{"compound": "FeCo5Ga2", "space_group": "R-3m", "method": "DFT-r2SCAN", "site magnetic moment (max.) [μB]": 3.04, "saturation magnetisation μ_0M_s [T]": 1.37, "Fermi-level spin polarization magnitude [%]": 14, "magnetic energy difference ΔE = E_other − E_FM (lowest-energy other order) [meV per magnetic atom]": 111}
{"compound": "(102) Ti4AgIn surface", "space_group": "P4/mmm", "method": "DFT-r2SCAN", "work function φ [eV]": 4.06}